Task: estimate the PBE0-D3(BJ)//ωB97X-D3(BJ) result for the gas-phase DEA channel IrCl(CO) + e⁻ → IrCl⁻ + CO (remark: not checked against measurements; a ground state's spin is unsure).
Answer: thermochemical threshold E_th(0 K) 0.99 eV

Q: What does B3LYP-D4/C-PCM with no outer waters give for the [Mn(NH₃)₆]²⁺ complex in water (octahedral sextet, five unpaired electrons)?
A: The maximum harmonic vibrational wavenumber is 3568 cm-1.

Q: What does scalar-relativistic PBE0 give for an isolated pair of neutral Ge and Xe atoms (lowest electronic state found, head-on collision, by centre-of-mass energy) (remark: not checked against measurements)?
A: The distance of closest approach at 1000 eV is 0.664 Å and the distance of closest approach at 3000 eV is 0.4694 Å.

Q: What does scalar-relativistic r²SCAN give for an isolated system of one neutral helium atom and one neutral mercury atom (lowest-energy state found, μ > 0 for Hg(δ+) polarity)?
A: The dipole moment at R = 2.4 Å is -0.60 D, the dipole moment at R = 2.6 Å is -0.39 D, the dipole moment at R = 2.8 Å is -0.25 D and the dipole moment at R = 3 Å is -0.16 D.

Q: What does r²SCAN give for NaAlSi [P4/nmm]?
A: The a-axis lattice constant is 4.112 Å and the unit cell dimension c is 7.316 Å.
When NaAlSi (P4/nmm) is measured, a = 4.122, c = 7.363 Å (anti-PbFCl type, single crystal, single-crystal XRD).

Q: What does PBE0-D3(BJ)//ωB97X-D3(BJ) give for the reactant complex of the gas-phase oxidative addition MoCp2 + Si2H6 → Mo(SiH3)2Cp2 (multiplicity = 3) (remark: not checked against measurements)?
A: The relative enthalpy at 298 K (vs. separated reactants) is -14.7 kJ mol⁻¹.

Task: estimate the rev-vdW-DF2//r²SCAN+rVV10 result for EtOH adsorbed on β-Si3N4(0001) with 6.0 F and 6.0 NH per nm² (molecular adsorption, coverage 0.67 nm⁻²) (remark: not checked against measurements).
Answer: electronic adsorption energy ΔE_ads, exothermic negative -0.51 eV

Q: What does r²SCAN give for hydrogen at an interstitial site adjacent to phosphorus-site oxygen in zinc-blende indium monophosphide [F4̄3m] (charge state +2) (remark: such values missed their lab check, which had only other elements; one k-point can split like atoms by about 0.3 eV)?
A: The mean initial-state In 3d binding energy shift of 2 atoms at 2.4 Å from the defect centre, relative to the pristine crystal is 0.93 eV, the initial-state In 3d core-level binding energy shift relative to the pristine crystal for an atom 2.9 Å from the defect center is 1.16 eV, the mean initial-state P 2p binding energy shift of 2 atoms at 3.3 Å from the defect centre, relative to the pristine crystal is 0.43 eV, the initial-state P 2p core-level binding energy shift relative to the pristine crystal for an atom 3.4 Å from the defect center is 0.64 eV, the initial-state In 3d core-level binding energy shift relative to the pristine crystal for an atom 3.9 Å from the defect center is 0.35 eV and the mean initial-state In 3d binding energy shift of 2 atoms at 4.0 Å from the defect centre, relative to the pristine crystal is 0.43 eV.